We ran r2SCAN+rVV10 on rhombohedral Y3B2 (space group R-3m) (constrained to the Y3C2 lattice) and found that its density of states N(E) averaged over approximately EF ± 0.2 eV is 1.074 states/eV per atom. When tetragonal Ba4HfGe3O12 (space group P4/mmm) is calculated with MACE-MPA-0 (machine-learned potential), the softest optical mode frequency at q = 0 (negative if unstable) is -42.81 1/cm. We ran DFT-PBEsol on tetragonal MgPt2Zn (space group P4/mmm) and found that its elastic stiffness constant C33 is 202.3 GPa, its elastic stiffness constant C44 is 87.99 GPa, its directionally averaged bare plasma frequency is 6.421 eV, its bare in-plane plasma frequency ωp,ab is 5.876 eV, its Drude plasma energy ħω_p along the c axis is 7.391 eV and its ρ0λ averaged over transport directions is 12.28 10⁻¹⁶ Ω m². When monoclinic Sr2AuBiO6 (space group C2/m) (ε_biax = +1.6% in the (010) plane) is calculated with DFT-r2SCAN, the E(ε) − E(0) is 3.668 meV/atom and the mean in-plane stress σ∥ (positive = tensile) is 2.407 GPa.